When YLu2Sc3Pd6 in Immm, No. 71 (uniaxial strain ε = -1% along [001]) is calculated with HISS, the density of states within about 0.4 eV of the Fermi energy is 0.472 states/eV per atom.